DFT results

trigonal ZrNb$_3$CN$_3$ (P3m1, trigonal), neutral Va$_{C}$ defect, pure-element reservoirs, 32-atom supercell by PET-OMAD-S (machine-learned potential) -> formation energy 1.17 eV
HfTiAl4 (F-43m), neutral Ti vacancy, 48-atom cell, from the pure elements by DFT-PBEsol -> formation energy 2.78 eV
Ga6AlP3As4 (Imm2), neutral Ga vacancy (site 6 of 6), 28-atom cell, from the pure elements by DFT-PBEsol -> formation energy 3.78 eV
rhombohedral intermetallic Mg$_4$Au$_2$In (R$\bar{3}$m, rhombohedral), neutral Mg$_{i}$ defect, pure-element reservoirs, 28-atom supercell by revTPSS (remark: doubtful: it includes the strain energy of another functional's geometry) -> formation energy -0.14 eV
triclinic Ga$_5$AlPSb$_5$ (P1, triclinic), neutral Va$_{Sb}$ defect (site 3 of 5), pure-element reservoirs, 24-atom supercell by DFT-HSE06 (remark: doubtful: it includes the strain energy of another functional's geometry) -> formation energy 2.86 eV
tetragonal LaNiSiN (P4/nmm, tetragonal), neutral Va$_{Ni}$ defect, pure-element reservoirs, 32-atom supercell by PET-OMat-S (machine-learned potential) -> formation energy 2.14 eV
SrMgPdZn (R3m), neutral Mg vacancy, 32-atom cell, from the pure elements by BEEF-vdW (remark: doubtful: it includes the strain energy of another functional's geometry) -> formation energy 0.88 eV
KLaIn2Cl6 (R3), neutral Cl vacancy (site 1 of 2), 30-atom cell, from the pure elements by DFT-HSE06 -> formation energy 4.04 eV
monoclinic Ti$_5$O (titanium oxide) (C2/c, monoclinic), neutral Va$_{Ti}$ defect (site 1 of 3), Ti-rich limit, 36-atom supercell by DFT-r2SCAN -> formation energy 2.81 eV
triclinic In$_2$Ga$_3$Al$_3$Sb$_8$ (indium gallium aluminum antimonide) (P1, triclinic), neutral Ga$_{In}$ defect (site 1 of 2), pure-element reservoirs, 32-atom supercell by DFT-HSE06 -> formation energy -0.07 eV
monoclinic CrAuSe$_4$ (chromium gold selenide) (P2/m, monoclinic), neutral Va$_{Se}$ defect (next to 2 Cr and 1 Se), pure-element reservoirs, 24-atom supercell by DFT-HSE06 (remark: doubtful: it includes the strain energy of another functional's geometry) -> formation energy 1.32 eV
hexagonal MoVS$_2$Se$_2$ (P$\bar{6}$m2, hexagonal), neutral Se$_{S}$ defect, pure-element reservoirs, 24-atom supercell by MACE-MPA-0 (machine-learned potential) (remark: doubtful: it includes the strain energy of another functional's geometry) -> formation energy 0.29 eV
TaNb5As2P4 (P1), neutral As vacancy (site 1 of 2), 48-atom cell, from the pure elements by DFT-r2SCAN -> formation energy 3.99 eV
trigonal TiTa$_3$Nb$_2$C$_3$ (titanium tantalum niobium carbide) (P3m1, trigonal), neutral Va$_{Ta}$ defect (site 1 of 3), pure-element reservoirs, 36-atom supercell by PET-OMAD-S (machine-learned potential) -> formation energy 5.26 eV
hexagonal Nb$_4$InGaB$_2$ (niobium indium gallium boride) (P$\bar{6}$m2, hexagonal), neutral Ga$_{In}$ defect, pure-element reservoirs, 32-atom supercell by DFT-PBEsol -> formation energy -0.16 eV
Rb4CaBr6 (R-3c), neutral Ca vacancy, 44-atom cell, from the pure elements by vdW-DF2 (remark: doubtful: it includes the strain energy of another functional's geometry) -> formation energy 8.08 eV